DFT results

| compound | space group | system | functional | remark | result |
|---|---|---|---|---|---|
| delafossite LaCuO2 | R-3m | - | HSE06 | - | a-axis lattice thermal conductivity at 300 K (BTE, HSE06) 14.33 W/(m K); HSE06 phonon thermal conductivity in the b direction at 300 K from Boltzmann transport theory 14.33 W/(m K); κL along c at 300 K (HSE06, phonon BTE) 24.28 W/(m K); mean free path above which phonons carry half of the heat at 300 K (Boltzmann transport, HSE06) 170.2 nm; direction-averaged LTC in the isotopically pure limit at 300 K (phonon BTE at the HSE06 level) 17.72 W/(m K); 4ph share of the total scattering rate of heat-carrying phonons at 300 K (HSE06 phonon BTE) 11.6 % |
| Zn3TeSe2 | Cc, monoclinic | - | r2SCANh | without LO-TO splitting | top zone-centre optical mode 218 cm^-1 |
| LuMnSi | Pnma | - | r2SCAN+rVV10 | - | net magnetic moment μ 0.00 Bohr magnetons per atom |
| CuPt2Se4 | P2/m | temperature: 300 | HSE06 | - | highest principal lattice thermal conductivity at 300 K from the Peierls–Boltzmann equation with the HSE06 hybrid functional 7.07 W/(m K); direction-averaged LTC in the isotopically pure limit at 300 K (phonon BTE at the HSE06 level) 6.41 W/(m K); 4ph share of the total scattering rate of heat-carrying phonons at 300 K (HSE06 phonon BTE) 8.3 %; mean free path above which phonons carry half of the heat at 300 K (Boltzmann transport, HSE06) 142.5 nm; a-axis lattice thermal conductivity at 300 K (BTE, HSE06) 6.81 W/(m K); HSE06 phonon thermal conductivity in the b direction at 300 K from Boltzmann transport theory 6.66 W/(m K) |
| ThCu3 | Cmcm | - | r²SCAN | - | second-highest principal plasma energy divided by the highest 0.82; solar absorptivity of a planar surface 36 %; T_vis (daylight, 10 nm thick film) 25 %; plasmonic figure of merit −ε′/ε″ at 633 nm 0.33; reflectivity R(λ = 633 nm) 62 %; polarization contrast in reflectance at 633 nm 9 points |
| Bi3Y4Te | I4/mmm, tetragonal | - | r²SCAN | - | atomic volume 31.0 Å^3/atom |
| Fe2Be3B | R-3m | - | r²SCAN | - | bulk modulus B 185 GPa |
| corundum-type Ta2Mg4O9 | - | - | r²SCAN | - | ΔEf -3.11 eV per atom |
| HfAsSe | Immm, orthorhombic | - | Boltzmann equation in r2SCAN | without scattering by electrons; metallic, and in good metals electrons carry most of the heat; the lattice part leaves out scattering by electrons, so may be too high | highest-to-lowest directional ratio of lattice thermal conductivity κl at 300 K obtained by solving the BTE with r2SCAN force constants 1.77; lowest principal lattice thermal conductivity at 300 K from the phonon Boltzmann equation with r2SCAN force constants 8.68 W/(m K); orientationally averaged κ_lat at 300 K from r2SCAN 11.83 W/(m K) |
| (100)-oriented cubic AlKO2 surface | - | - | r²SCAN | perhaps lowered by a distortion | γ_surf 1.11 J/m² |
| (10-13)-oriented Zr2Hf3Sc surface | P-62m, hexagonal | - | r²SCAN | - | work function φ 3.56 eV |
| SnBeAg2Se4 | I-4, tetragonal | - | r2SCAN's harmonic phonons, and in part a learned potential's expansion of a structure that it relaxed and DFT didn't | - | zero-point renormalization of the band gap (r2SCAN phonons) -54 meV; Eg(300 K) − Eg(static) with r2SCAN phonons -80 meV; rate of band-gap change with temperature around 300 K, using r2SCAN lattice dynamics -0.170 meV/K |
| Y5GeS4 | I4/m, tetragonal | - | r²SCAN | - | mass per unit volume 4.86 g/cm3; decomposition energy (negative if stable) 1 meV per atom; E_coh per atom 5.71 eV per atom; N(EF) 0.34 per eV per atom |
| GeSb2O5 | Pnma, orthorhombic | - | r2SCAN+rVV10 | - | net magnetic moment μ 0.00 Bohr magnetons per atom |
| Sc5SbTe5 | C2/m | - | Eliashberg theory (on r2SCAN's linear response, with PBEsol's spin-orbit correction) | - | Sommerfeld coefficient γ (r2SCAN, SOC-corrected where applicable) 13.21 mJ/(mol K²); anisotropic Eliashberg Tc (r2SCAN, with any spin-orbit correction) 0.0 K; electron-phonon mass enhancement parameter λ 0.23; superconducting transition temperature from isotropic Eliashberg theory 0.0 K; λ⟨ω²⟩ (r2SCAN, with any SOC correction) 86 meV²; logarithmic average phonon frequency ω_log in r2SCAN, including any spin-orbit correction 16.1 meV |
| InAuSe2 | R-3m, rhombohedral | temperature: 300 | r²SCAN | - | lattice thermal conductivity along the most conductive direction at 300 K (BTE, r2SCAN) 6.11 W/(m K); directionally averaged lattice thermal conductivity κl at 300 K for a monoisotopic composition (Peierls–Boltzmann equation, r2SCAN) 4.00 W/(m K); four-phonon contribution to the total scattering rate of heat-carrying phonons at 300 K (BTE, r2SCAN) 13.4 %; phonon mean free path at 50% cumulative lattice thermal conductivity at 300 K (BTE, r2SCAN) 33.8 nm; a-axis lattice thermal conductivity at 300 K (r2SCAN, phonon BTE) 2.92 W/(m K); κ_lat,b (300 K, BTE, r2SCAN) 2.92 W/(m K) |
| GeSe2 | P-3m1, trigonal | - | TASK | - | calculated Eg^dir − Eg (TASK) 0.71 eV |
| (110)-oriented A15 SnZr3 surface | - | - | r²SCAN | - | γ_surf 1.66 J/m² |
| MnNaK2O4 | P21/m, monoclinic | - | r2SCAN+U | - | calculated VBM–CBM gap 2.17 eV |
| LiSn2Te3 | P-3m1 | - | r2SCAN+rVV10 | - | mass per unit volume 6.05 g/cm3; decomposition energy (negative if stable) 14 meV per atom; E_coh per atom 3.15 eV per atom; N(EF) 0.42 per eV per atom |
| (211)-oriented Mn2CuS4 surface | Fd-3m, cubic | - | r²SCAN | - | γ_surf 0.68 J/m² |
| RuFeHo | Imma, orthorhombic | - | r2SCAN+DMFT at 600 K with a fixed double counting, paramagnetic, with an assumed rate for phonons | - | DMFT resistivity at 600 K 95 micro-ohm cm |
| Ti4Ca3SrO12 | Pm, monoclinic | - | r2SCAN with the gap of HSE06, with independent particles | - | max. principal optical refractive index extrapolated to zero photon energy 2.22; effective single-oscillator energy 7.4 eV |
| ordered Hf0.75Zr2.25O | R32, rhombohedral | - | r²SCAN | - | second-highest principal plasma energy divided by the highest 0.62; solar absorptivity of a planar surface 46 %; T_vis (daylight, 10 nm thick film) 23 %; plasmonic figure of merit −ε′/ε″ at 633 nm 0.00; reflectivity R(λ = 633 nm) 52 %; polarization contrast in reflectance at 633 nm 8 points |
| Ni4Co3 | I4/mmm, tetragonal | - | r²SCAN | - | bulk modulus B 222 GPa |
| Sc4GeSe3 | I4/mmm, tetragonal | - | r²SCAN | - | bulk modulus B 85 GPa |
| La3Pt4 | R-3 | - | r²SCAN | - | net magnetic moment μ 0.00 Bohr magnetons per atom |
| CdCu2Cl4 | I-42m, tetragonal | temperature: 900, bands: hse06, carriers: electrons, doping: 19 | perturbation theory (r2SCAN) | - | electronic contribution to the dielectric constant as entered in AMSET 3.8 |
| RhZr3O | Cmcm, orthorhombic | - | HSE06 | - | mass per unit volume 7.85 g/cm3; decomposition energy (negative if stable) 6 meV per atom |
| Cu2GeTeS2 | Imm2 | temperature: 300 | Boltzmann equation in the hybrid HSE06 | - | average κL at 300 K (HSE06, BTE) 4.28 W/(m K); lowest principal lattice thermal conductivity (LTC) at 300 K from an HSE06 phonon BTE calculation 3.44 W/(m K); HSE06 Boltzmann-transport lattice thermal conductivity anisotropy (highest/lowest direction) at 300 K 1.62; mean frequency-normalised phonon linewidth at 300 K from HSE06 Boltzmann transport 3.13 %; relative coherence contribution to the lattice thermal conductivity at 300 K (BTE, HSE06) 2.36 % |
| AgCu4Tm | F-43m, cubic | gap: HSE06, wavelength: 225, period: 100, width: 30, height: 150 | Meep, on r2SCAN | - | WGP extinction ratio at 225 nm 22.6 dB; WGP transmittance at 225 nm 38 % |
| InZnAsTe | Pmn21, orthorhombic | - | r2SCAN+rVV10 | - | shear modulus 26 GPa; Young's modulus of elasticity 69 GPa |